First-principles data

According to r2SCAN+rVV10, the reaction O-H* + HfCp(OMe)3 → O-Hf(OMe)3* + CpH (HfCp(OMe)3 = (cyclopentadienyl)trimethoxohafnium) at a full inhibitor layer of (dimethylamino)trimethylsilane (bound by SiMe3(NMe2) + H* → SiC3H9* + C2H7N; 2.5 per nm²) on a-HfO2 slab with 6.7 surface OH per nm² (1.19 nm² cell) (remark: one patch of a glass that a learned potential made) has a d(H–C) of the reacting pair at the TS of 1.25 Å, a d(Hf–O) of the reacting pair at the TS of 2.18 Å, a d(O–H) of the reacting pair at the TS of 1.44 Å, a minimum reacting Hf-C separation at the transition state among 5 of 2.57 Å and a longest of 5 reacting Hf–C distances in the TS geometry of 2.65 Å.
At the r2SCAN+rVV10 level, the reaction [C6H4FN]H* + Ru(EtCp)2 → [C6H4FN]Ru(EtCp)* + EtCpH (Ru(EtCp)2 = bis(ethylcyclopentadienyl)ruthenium) at a full inhibitor layer of FC6H4NH2 (bound by FC6H4NH2 → C6H5NF* + ½ H2; 2.5 per nm²) on clean ruthenium (0001) surface (1.57 nm² cell) shows a d(H–C) of the reacting pair at the TS of 1.25 Å, a d(Ru–N) of the reacting pair at the TS of 2.05 Å, a d(N–H) of the reacting pair at the TS of 1.49 Å, a minimum reacting Ru-C separation at the transition state among 5 of 2.17 Å and a longest of 5 reacting Ru–C distances in the TS geometry of 3.00 Å.
At the r2SCAN+rVV10 level, the reaction O-H* + Ir(MeCp)(chd) → O-Ir(MeCp)(chd·H)* (Ir(MeCp)(chd) = (1,3-cyclohexadiene)(methylcyclopentadienyl)iridium) at a full inhibitor layer of (dimethylamino)trimethylsilane (bound by SiMe3(NMe2) + H* → SiC3H9* + C2H7N; 0.7 per nm²) on methylated a-SiO2 (SiOCH model) with 2.8 Si-CH3 and 1.4 OH per nm² (1.45 nm² cell) (remark: one patch of a glass that a learned potential made; the slab may have a lower form) shows a d(H–C) of the reacting pair at the TS of 1.15 Å, a d(Ir–O) of the reacting pair at the TS of 2.74 Å, a d(O–H) of the reacting pair at the TS of 1.85 Å and a d(Ir–C) of the reacting pair at the TS of 2.54 Å.
According to r2SCAN+rVV10, the reaction N-H* + Ru(tmm)(CO)3 → N-Ru(CO)3(tmm·H)* (Ru(tmm)(CO)3 = tricarbonyl(trimethylenemethane)ruthenium) at a full inhibitor layer of pinacolborane (bound by HBpin + H* → BC6H12O2* + H2; 1.7 per nm²), less one molecule per cell, on amorphous Si3N4 with 4.3 NH2 and 4.3 NH per 100 Å² of surface (1.16 nm² cell) (remark: one patch of a glass that a learned potential made; the slab has a lower form) has a d(H–C) of the reacting pair at the TS of 2.22 Å, a d(Ru–N) of the reacting pair at the TS of 2.99 Å, a d(N–H) of the reacting pair at the TS of 1.01 Å and a d(Ru–C) of the reacting pair at the TS of 3.10 Å.
At the r2SCAN+rVV10 level, the reaction O-H* + InCp → O-In* + CpH (InCp = (cyclopentadienyl)indium) at a full inhibitor layer of aniline (bound by aniline + OH* → C6H6N* + H2O; 4.5 per nm²) on a-Al2O3 slab with 7.2 surface OH per nm² (1.11 nm² cell) (remark: one patch of a glass that a learned potential made; the slab has a lower form) shows a d(H–C) of the reacting pair at the TS of 1.47 Å, a d(In–O) of the reacting pair at the TS of 3.14 Å, a d(O–H) of the reacting pair at the TS of 1.18 Å, a minimum reacting In-C separation at the transition state among 5 of 2.68 Å and a longest of 5 reacting In–C distances in the TS geometry of 2.92 Å.